First-principles data

barium palladium platinum antimonide (BaPdPtSb$_2$) (I4/mmm) by r²SCAN+rVV10 -> mean net atomic charge of Ba from Bader analysis 1.31 e, mean net atomic charge of Pd from Bader analysis -0.46 e, mean net atomic charge of Pt from Bader analysis -1.12 e, mean net atomic charge of Sb from Bader analysis 0.13 e
CuKRbBr4 (P21/m) by HSE06 -> maximum absolute local magnetic moment on Cu (atomic-sphere integration) 0.56 Bohr magnetons, maximum absolute local magnetic moment on Br (atomic-sphere integration) 0.10 Bohr magnetons
rubidium lithium lead sulfide (RbLiPbS$_2$) (C2/m) by r²SCAN+rVV10 shifted to the HSE06 gap -> long-wavelength refractive index 2.20, ε$_∞$ 4.85, index of refraction n for 589 nm light 2.35, birefringence Δn at long wavelengths 0.049, birefringence at 589 nm 0.083, direct absorption onset at α = 1 μm⁻¹ 2.63 eV
intermetallic Ca$_2$Ag$_2$Sn (C2/c) by r²SCAN -> electric field gradient (EFG) V$_{zz}$ at tin nuclei -2.22 ×10²¹ V/m², (V$_{xx}$ − V$_{yy}$)/V$_{zz}$ at the Sn site 0.20